DFT-PBEsol run on TaVMo (Imma, orthorhombic) finished: average volume per atom = 15.6 Å3/atom